Simulation summary

Formula & Symmetry & Case & Theory & Remark & Result \\
\hline
ruthenium dioxide (RuO2) & P4_2/mnm, no. 136 & neutral interstitial C atom (C_{i}), 24-atom simulation cell & PBEsol & - & greatest distance moved by any host atom 1.275 Å \\
(110)-oriented In2PAs surface & I-42d, no. 122 & film thickness 6.3 Å & PBE+D3(BJ) & doubtful: it includes the strain energy of another functional's geometry & surface formation energy 0.78 J m-2 \\